Simulation summary

formula	space group	case	method	remark	result
a-Si$_3$N$_4$ with an areal density of 4.3 per nm² for NH$_2$ and 4.3 per nm² for NH	-	reaction Ru(dmbd)(CO)3 → Ru(dmbd)(CO)2* + CO (Ru(dmbd)(CO)3 = tricarbonyl(2,3-dimethylbutadiene)ruthenium) at a full inhibitor layer of acetic acid (bound by AcOH + NH2* → C2H3O2* + NH3; 4.3 per nm²), less one molecule per cell,, 1.16 nm² periodic slab model	r²SCAN+rVV10	an unconfirmed saddle; one patch of a glass that a learned potential made; the slab has a lower form	Bader charge of the reacting N atom at the transition state -1.93 e; Bader charge of the reacting Ru atom at the transition state 0.85 e; Bader charge of the reacting C atom at the transition state 1.06 e
Co$_5$B$_{16}$	Pmma, no. 51	-	optB88-vdW//rev-vdW-DF2	not checked against measurements	harmonic free energy of formation at 200 °C -0.145 eV/atom; harmonic free energy of formation at 300 °C -0.146 eV/atom; harmonic free energy of formation at 400 °C -0.148 eV/atom
gas-phase DEA reaction AsFCl$_2$ + e⁻ → AsFCl⁻ + Cl	-	-	B2GP-PLYP-D3(BJ)//ωB97X-D3(BJ)	not checked against measurements	thermochemical threshold energy at 0 K 1.84 eV
W(110) (clean surface)	-	reaction AlEt3 → AlEt2* + Et* (AlEt3 = triethylaluminium) at a full inhibitor layer of (dimethylamino)trimethylsilane (bound by SiMe3(NMe2) → SiC5H14N* + ½ H2; 2.0 per nm²), less one molecule per cell,, 1.48 nm² surface unit cell, gas-phase pressure of 10 Pa	transition-state theory on r²SCAN+rVV10	not checked against measurements; the product can fall back, so it assumes a further step that takes 1 s; with estimated vibrations	log10 of the net rate per site in s⁻¹, ignoring competing reactions (150 °C) 0.1; log10 of the net rate per site in s⁻¹, ignoring competing reactions (250 °C) 0.2; log10 of the net rate per site in s⁻¹, ignoring competing reactions (350 °C) 0.3
clean Si(001)-2×1	-	reaction SiH3CH3(g) → SiH2CH3* + H* (dissociative adsorption) at neighbouring atoms of two dimers in one row (bare Si and bare Si), 2.36 nm² cell	RPBE//r²SCAN+rVV10	not checked against measurements	adsorption energy before reaction (negative if bound) 0.08 eV
amorphous InGaZnO4 of low density (5.24 g/cm³)	-	O atom (bonded to 2 In and 1 Ga; 2.86 Å from the defect) at interstitial H (charge -1; as a hydroxyl; nearest metals In at 2.6 Å, In at 2.6 Å, Ga at 2.7 Å, Ga at 2.8 Å and In at 2.8 Å)	r2SCAN	such values missed their lab check; a learned potential made the glass; metals trap two of the electrons, and in HSE06 such forms are almost never as stable as charge +1	quadrupole coupling C_Q of ¹⁷O 4.00 MHz; field-gradient asymmetry η 0.43
Co + Ir system (two neutral atoms in free space)	-	lowest-energy spin-unrestricted solution found	scalar-relativistic r²SCAN	-	net number of unpaired spins (0.9 Å apart) 2; net number of unpaired spins (1 Å apart) 2; net number of unpaired spins (1.1 Å apart) 2; net number of unpaired spins (1.2 Å apart) 2; net number of unpaired spins (1.3 Å apart) 2; net number of unpaired spins (1.4 Å apart) 2
Ru(0001) (clean surface)	-	HfCl4 adsorbed on a full inhibitor layer of trimethylamine (bound by NMe3 → C3H8N* + ½ H2; 3.2 per nm²), 1.57 nm² periodic slab model	r²SCAN+rVV10	not checked against measurements; it binds more strongly between the inhibitors	molecular adsorption energy (negative if bound) -0.45 eV
rhenium (Re)	P6$_3$/mmc, no. 194	tungsten diffusion by exchange with a vacancy, on the Re sublattice, in a pair with one Re vacancy	RPBE on r²SCAN geometries	the same calculation in r2SCAN missed its lab check on differences between solutes	activation energy of diffusion with equilibrium vacancies 4.65 eV; activation energy of diffusion at a fixed vacancy concentration 1.52 eV
cyclo[C(CHC)CCHCHCH](ads) + O(ads) → cyclo[C(CHC)CCCHCH](ads) + OH(ads) on Rh(211)	-	-	rev-vdW-DF2	-	C-H distance in the transition state (breaking bond) 1.40 Å; H-O distance in the transition state (forming bond) 1.21 Å; magnitude of the transition state's imaginary frequency (rigid slab) 1363 cm-1; net Bader charge on the adsorbate in the transition state -1.37 e; zero-point correction to the forward barrier -0.14 eV
GaMe3 adsorbed on bare cubic TaN(100), distorted	-	coverage 0.65 per nm², intact	rev-vdW-DF2	the same calculation in r2SCAN+rVV10 missed its lab check; the thin slab distorts; the surface is metastable, as it has a lower form	adsorption energy (negative if bound) -1.32 eV
gas-phase dissociative electron attachment e⁻ + Hf(MeCp)(NMe2)2 → Hf(MeCp)(NMe2)⁻ + NMe2	-	-	r²SCAN-D4//ωB97X-D3(BJ)	not checked against measurements	thermochemical threshold energy at 0 K 3.54 eV
F–P bond cleavage in adsorbed PF, leaving F* and P*, on NiAl(110) with mixed Al/Ni termination	-	-	rev-vdW-DF2	not checked against measurements	reaction energy (each species adsorbed separately) -0.68 eV
bare Cu(111)	-	reaction SiH3(NSi2H6) → SiH2(NSi2H6)* + H*, 0.88 nm² cell, gas at 10 Pa	transition-state theory on optB88-vdW//r²SCAN+rVV10	r2SCAN+rVV10 missed its lab check on sticking probabilities	Arrhenius activation energy of the reaction from the adsorbed state (250 °C) 0.04 eV; log10 of the rate constant of the reaction from the adsorbed state in s⁻¹ (250 °C) 12.6; log10 of the reverse rate constant in s⁻¹ (250 °C) 7.8; log10 of the reaction probability per collision (250 °C) -3.2
gas-phase dissociation AlMe(OH) → Al(OH) + CH3	-	-	ωB97M-V//ωB97X-D3(BJ)	not checked against measurements	bond dissociation energy at 0 K 1.27 eV
gaseous TiF3	-	name: titanium trifluoride	CCSD(T)//ωB97X-D3(BJ)	not checked against measurements	adiabatic ionization energy 9.40 eV; vertical electron affinity 0.98 eV
Li + Zr system (two neutral atoms in free space)	-	lowest-energy spin-unrestricted solution found	scalar-relativistic r²SCAN	-	expectation value of S² (0.1 Å apart) 8.75; expectation value of S² (0.125 Å apart) 8.75; expectation value of S² (0.15 Å apart) 8.75; expectation value of S² (0.2 Å apart) 8.75; expectation value of S² (0.25 Å apart) 8.75; expectation value of S² (0.3 Å apart) 8.75
LaMg$_2$Cu$_9$	P6$_3$/mmc, no. 194	relaxed using the r2SCAN functional	r²SCAN + SOC + Boltzmann transport with a constant mean free path	not checked against measurements	transverse orbital magnetoresistance Δρ/ρ (averaged over three axes, with field times mean free path at 100 T nm) 9.8 %; transverse orbital magnetoresistance Δρ/ρ (averaged over three axes, with field times mean free path at 1000 T nm) 170 %; longitudinal orbital magnetoresistance Δρ/ρ (averaged over three axes, with field times mean free path at 100 T nm) 2.9 %; longitudinal orbital magnetoresistance Δρ/ρ (averaged over three axes, with field times mean free path at 1000 T nm) 32 %
gas-phase dissociative ionization e⁻ + AlHMe → AlH + CH3⁺ + 2 e⁻	-	-	B2GP-PLYP-D3(BJ)//ωB97X-D3(BJ)	not checked against measurements	thermochemical threshold energy at 0 K 11.72 eV
gas-phase dissociation GeEtCl⁺ → GeCl⁺ + C2H5	-	-	ωB97M-V//ωB97X-D3(BJ)	not checked against measurements	dissociation energy at 0 K 1.38 eV
CaCu5-type SrCu$_5$	-	monocrystalline, zero surface specularity, mean over crystallographic orientations	r²SCAN + SOC + a Boltzmann size-effect model	not checked against measurements; its bulk resistivity comes from a calculation that missed its lab check	square-wire resistivity at 295 K (5 nm wide) 37.0 μΩ cm; square-wire resistivity at 295 K (10 nm wide) 24.2 μΩ cm; square-wire resistivity at 295 K (20 nm wide) 17.7 μΩ cm; square-wire resistivity at 295 K (50 nm wide) 13.7 μΩ cm
monoclinic hafnium dioxide	P2$_1$/c, no. 14	fluorine–hydrogen defect pair ($\mathrm{F_{i}}$–$\mathrm{H_{i}}$), charge -1, spin 1/2, about C1 symmetry, nucleus: Hf with 7 O at 2.04 to 2.25 Å, 3.52 Å from the atom with the most spin	r²SCAN on HSE06 geometries	hardly checked against measurements for such a metal; this charge is never the stable one; the orbital term is left out, and may be large; the isotropic part lacks core polarization	isotropic ¹⁷⁷Hf hyperfine coupling a 9.17 MHz; axial ¹⁷⁷Hf hyperfine coupling b (A∥ = a + 2b) -0.39 MHz
surface reaction SiF$_3$CH$_3$(ads) → SiF$_2$CH$_3$(ads) + F(ads) on C49-TiSi$_2$(021) with Si termination (lattice parameters a < c < b)	-	-	RPBE//rev-vdW-DF2	not checked against measurements	reaction energy (each species adsorbed separately) 0.14 eV
aqueous [Zn(C$_{10}$H$_{12}$N$_2$O$_8$)]²⁻ ion	-	distorted octahedral, singlet, ligand bound by 2 amine N and 4 carboxyl O; ligand, in any protonation state: ethylenediaminetetraacetate	ωB97M-V/SMD//B3LYP-D4 with no outer waters	-	HOMO energy -8.914 eV; LUMO energy (may be a diffuse state) 0.863 eV; continuum solvation energy -767.0 kJ/mol; dipole moment (about the center of mass) 18.84 D